Simulation summary

Task: estimate the r2SCAN+rVV10 result for Pb2Bi2O4Te (space group C2/m).
Answer: V/N 20.5 Å3/atom

Q: What does DFT-HSE06 give for CaVSi2O6 (space group C2/c, monoclinic)?
A: The V/N is 11.4 Å3/atom.

Task: estimate the r2SCAN+U result for KNiMnF6 (space group Imma, orthorhombic).
Answer: V/N 14.9 Å3/atom

Q: What does DFT-PBE give for Cs2AgCrCl6 (space group R-3m, rhombohedral)?
A: The V/N is 29.2 Å3/atom.

Q: What does DFT-PBE give for MgZrCo4 (space group F-43m, cubic)?
A: The V/N is 13.4 Å3/atom.

Q: What does DFT-r2SCAN give for LiRu2B2 (space group I4/mmm, tetragonal)?
A: The V/N is 13.8 Å3/atom.

Task: estimate the r2SCAN+rVV10 result for SrSb2 (space group P2_1/m, monoclinic).
Answer: V/N 31.8 Å3/atom

Q: What does r2SCAN+rVV10 give for PbTaO4 (space group Cc, monoclinic)?
A: The V/N is 13.0 Å3/atom.